Simulation summary

Cr2SbTe6(11-20) surface (space group P-31m, #162), 7.0 Å thick layer; hybrid DFT (HSE06) (remark: not the ground state); net spin moment 0.5 μB/atom
Cl6MnRh (space group C2, #5); DFT (r2SCAN); net spin moment 0.5 μB/atom
TiMnAl2 (space group P4/mmm); PBEsol+SOC; net spin moment 0.6 μB/atom
CCr2LaSi2 (space group P4/mmm, #123); hybrid DFT (HSE06); net spin moment 0.6 μB/atom
CaLa2O2, thin film exposing the (101) face, ~12 Å thick, indexed on the ordered crystal's axes, outermost La replaced by Pr; SOGGA (remark: doubtful); net spin moment 0.3 μB/atom
BaF6Os(11-20) surface (space group R-3m, #166), 3.8 Å thick layer; HISS; net spin moment 0.2 μB/atom
AuCoF6 (space group P-1, #2), atomically thin sheet, 3L; r2SCAN+rVV10; net spin moment 0.5 μB/atom
Rh7Ni2 (space group P-31m); hybrid DFT (HSE06); net spin moment 0.5 μB/atom
BaNbO6Rh(11-20) surface (space group P312, #149), 7.9 Å thick layer; DFT (r2SCAN); net spin moment 0.1 μB/atom
NiPt2Ru3(010) surface (space group Cm, #8), 6.8 Å thick layer; DFT (r2SCAN); net spin moment 0.5 μB/atom
NbO4V(100) surface (space group Cmm2, #35), 6.6 Å thick layer; DFT (PBEsol); net spin moment 0.3 μB/atom
Al2FeMn(110) surface (space group Fm-3m, #225), 4.1 Å thick layer; rev-vdW-DF2+SOC; net spin moment 1.1 μB/atom